DFT results

SbAsCl3F5 (P21/m) | r2SCAN+D4 | net magnetization 0.00 Bohr magnetons per atom